First-principles data

(100)-oriented orthorhombic Hf0.5Zr0.5O2 on amorphous SiO2, O vacancy (charge +2; 4.5 Å into the orthorhombic Hf0.5Zr0.5O2 from the interface; nearest its centre are Zr at 2.2 Å, O at 2.3 Å and Hf at 2.4 Å) in a stack / PBEsol on HSE06 geometries (remark: atoms' shifts narrowly missed their lab check; one small model of the interface; the alloy is an ordered stand-in; includes a wider rearrangement of the stack) / initial-state Hf 4f binding-energy shift caused by the defect (one atom 3.3 Å from the defect's centre): 0.27 eV / initial-state Hf 4f binding-energy shift caused by the defect (one atom 3.4 Å from the defect's centre): 0.39 eV / initial-state Zr 3d binding-energy shift caused by the defect (one atom 3.4 Å from the defect's centre): 0.51 eV / initial-state O 1s binding-energy shift caused by the defect (one atom 3.4 Å from the defect's centre): 0.38 eV
monoclinic HfO2(010) between Mo(110) electrodes with 5.6 more O per nm², O vacancy (4.3 Å into the monoclinic HfO2(010) from the electrode's outer plane; nearest its centre are Hf at 2.1 Å, Hf at 2.2 Å and Hf at 2.2 Å) in a stack / PBEsol on r2SCAN geometries (remark: atoms' shifts narrowly missed their lab check; one small model of the interface; a lower structure may be missing) / initial-state Hf 4f binding-energy shift caused by the defect (one atom 2.1 Å from the defect's centre): 0.01 eV / initial-state Hf 4f binding-energy shift caused by the defect (one atom 2.2 Å from the defect's centre, the 3rd highest in value of 3 sorts there): -0.31 eV / initial-state Hf 4f binding-energy shift caused by the defect (one atom 2.2 Å from the defect's centre, the 2nd highest in value of 3 sorts there): -0.25 eV / initial-state Hf 4f binding-energy shift caused by the defect (one atom 2.2 Å from the defect's centre, the highest in value of 3 sorts there): -0.16 eV / initial-state O 1s binding-energy shift caused by the defect (one atom 2.4 Å from the defect's centre, the lower in value of 2 sorts there): 0.03 eV / initial-state O 1s binding-energy shift caused by the defect (one atom 2.4 Å from the defect's centre, the higher in value of 2 sorts there): 0.24 eV